DFT results

HSE predicts that a neutral native Si interstitial in TaSi2C3 (space group Cm) (36-atom supercell, referenced to the pure elements) (remark: doubtful: it includes the strain energy of another functional's geometry) has an E_form of 2.03 eV.
r2SCAN+D3(BJ) gives a neutral S-on-Sn antisite (site 2 of 2) in Hf3Sn2S3Se7 (space group P3m1) (45-atom cell, from the pure elements) an E_form of 2.43 eV.
DFT-LDA gives a neutral native Cu interstitial in AuCu6Sn5 (space group P-6m2) (36-atom supercell, referenced to the pure elements) (remark: doubtful: it includes the strain energy of another functional's geometry) an E_form of -0.97 eV.
r²SCAN gives a neutral Nb-on-Si antisite defect in NbNi2Si2 (space group I4/mmm) (25-atom supercell, referenced to the pure elements) an E_form of 3.73 eV.
r2SCAN+rVV10 predicts that a neutral vacant O site in LiTiNO (space group Pmmn) (32-atom supercell, referenced to the pure elements) has an E_form of 6.15 eV.
GGA-PBEsol gives a neutral Ni vacancy in Y2RuNi (space group Fm-3m) (32-atom cell, from the pure elements) an E_form of 0.67 eV.
GGA-PBEsol predicts that a neutral In-on-Al antisite defect in InGaAl2P4 (space group Pmm2) (64-atom supercell, referenced to the pure elements) has an E_form of 0.81 eV.
HSE gives neutral O in an interstitial position in Mn2Ni3Ge (space group R-3m) (24-atom supercell, referenced to the pure elements) (remark: doubtful: it includes the strain energy of another functional's geometry) an E_form of -0.16 eV.
PET-OMat-S (machine-learned potential) predicts that a neutral As vacancy (site 3 of 3) in In4GaP2As3 (space group P1) (30-atom cell, from the pure elements) has an E_form of 2.17 eV.
DFT-LDA predicts that a neutral vacant Sn site (site 3 of 3) in Sr2MgGa3Sn4 (space group C222) (30-atom supercell, referenced to the pure elements) (remark: doubtful: it includes the strain energy of another functional's geometry) has an E_form of 0.93 eV.
DFT-LDA predicts that a neutral vacant Pb site in Zr5Pb3As (space group P6_3/mcm) (36-atom supercell, referenced to the pure elements) (remark: doubtful: it includes the strain energy of another functional's geometry) has an E_form of 4.00 eV.
HSE predicts that a neutral S vacancy (next to 1 Hg, 2 Mg and 1 Zn) in Mg2HgZn3S6 (space group Cm) (36-atom cell, from the pure elements) has an E_form of 2.57 eV.
PBEsol+D3(BJ) gives a neutral Al-on-In antisite in InGaAl4Sb6 (space group Pm) (48-atom cell, from the pure elements) (remark: doubtful: it includes the strain energy of another functional's geometry) an E_form of -0.01 eV.
r2SCAN+D3(BJ) gives neutral He in an interstitial position in Na3InP2O8 (space group C2/m) (42-atom supercell, referenced to the pure elements) (remark: doubtful: it includes the strain energy of another functional's geometry) an E_form of 0.58 eV.
GGA-PBEsol predicts that a neutral vacant Os site in cubic BaOsO3 (35-atom supercell, referenced to the pure elements) (remark: doubtful) has an E_form of -2.23 eV.
HSE gives a neutral vacant Ca site in SrCa2LaNi (space group P4/mmm) (30-atom supercell, referenced to the pure elements) (remark: doubtful: it includes the strain energy of another functional's geometry) an E_form of 1.16 eV.
r2SCAN+D3(BJ)-ATM+SOC predicts that a neutral vacant Nb site in Nb2Sn (space group I4/mmm) (Nb-rich environment, 27 atoms per supercell) (remark: doubtful: it includes the strain energy of another functional's geometry) has an E_form of 2.37 eV.
HSE predicts that a neutral Ge-on-C antisite defect in SnSi4C2Ge3 (space group Cm) (30-atom supercell, referenced to the pure elements) (remark: doubtful: it includes the strain energy of another functional's geometry) has an E_form of -0.64 eV.
BEEF-vdW gives a neutral Pt-on-Cu antisite in NbPt5Cu2 (space group C2/m) (32-atom cell, from the pure elements) (remark: doubtful: it includes the strain energy of another functional's geometry) an E_form of 0.69 eV.
GGA-PBEsol predicts that a neutral Mo-on-Zr antisite defect (site 2 of 4) in HfZr4MoN6 (space group Pm) (24-atom supercell, referenced to the pure elements) has an E_form of 3.29 eV.
r²SCAN predicts that a neutral vacant Si site (site 9 of 11) in Ge3Si11C2 (space group P1) (32-atom supercell, referenced to the pure elements) has an E_form of 1.80 eV.
PET-OMat-S (machine-learned potential) predicts that a neutral Pt-on-Al antisite defect (site 2 of 2) in TaPt12Al3 (space group P4/mmm) (32-atom supercell, referenced to the pure elements) has an E_form of 2.81 eV.
MACE-MPA-0 (machine-learned potential) gives neutral B in an interstitial position in La3W2N6 (space group I4/mmm) (33-atom supercell, referenced to the pure elements) an E_form of 1.29 eV.
GGA-PBEsol gives a neutral vacant Hf site in HfV2Ga4 (space group I4/mmm) (28-atom supercell, referenced to the pure elements) an E_form of 2.11 eV.
SCAN+rVV10 gives a neutral vacant Si site in Zr3TaSi2 (space group Fmm2) (36-atom supercell, referenced to the pure elements) (remark: doubtful: it includes the strain energy of another functional's geometry) an E_form of 3.95 eV.
r²SCAN gives neutral N in an interstitial position in Cr5S8 (space group C2/m) (Cr-rich environment, 26 atoms per supercell) (remark: not the ground state; doubtful: it includes the strain energy of another functional's geometry) an E_form of 2.07 eV.
r²SCAN predicts that a neutral native Si interstitial in La2Ni3ZnSi4 (space group P-4m2) (30-atom supercell, referenced to the pure elements) has an E_form of 1.83 eV.
SevenNet-l3i5 (machine-learned potential) gives a neutral vacant P site (5-fold site) in Ca2GeP2 (space group Cmc2_1) (30-atom supercell, referenced to the pure elements) an E_form of 1.24 eV.
GAM predicts that a neutral vacant S site (site 3 of 4) in Cd7S4Se3 (space group R3m) (42-atom supercell, referenced to the pure elements) (remark: doubtful: it includes the strain energy of another functional's geometry) has an E_form of 1.81 eV.
r²SCAN predicts that a neutral Ag vacancy (site 3 of 3) in La4PdAg3 (space group Pmm2) (32-atom cell, from the pure elements) has an E_form of 1.17 eV.
AM05 gives a neutral vacant I site in Li3ClI2 (space group Imm2) (30-atom supercell, referenced to the pure elements) (remark: doubtful: it includes the strain energy of another functional's geometry) an E_form of 3.54 eV.
rVV10 gives a neutral In-on-Ga antisite defect (site 4 of 7) in InGa7TeSe7 (space group P3m1) (48-atom supercell, referenced to the pure elements) an E_form of 0.20 eV.